Simulation summary

Calculations on one impact of a neutral 25 eV Ar atom on monoclinic HfO₂(-111) after fluorination to a coverage of 18.3 F/nm² (incident at 30° from the normal, on a line that passes 1.72 Å from F 1.0 Å above the top and 1.09 Å from Hf 0.5 Å below the top, slab at 0 K) with RPBE on r2SCAN geometries (remark: not checked against measurements; one trajectory, not a mean) yield a residual energy change ΔE (relaxed slab and departed species at rest minus unperturbed slab and free projectile) of 1.26 eV.